ordered PbS0.8Se0.2 in #166, -0.8% uniaxial strain along [1-100]; MACE-MPA-0 (machine-learned potential); volume 27.8 Å³/atom
ordered Sn0.0625Si0.25Ge0.6875 in #6, +2% biaxial strain in the (010) plane, other dimensions held; r2SCAN meta-GGA; energy relative to the unstrained cell 9.795 meV/atom; mean in-plane stress, positive in tension 3.498 GPa
ordered CuGa0.5Al0.5S2 in #82; MACE-MPA-0+D3(BJ) (machine-learned potential); volume 18.3 Å³/atom
hexagonal potassium carbonate, +3% uniaxial strain along [0001]; HSE06@PBE; calculated band gap 4.96 eV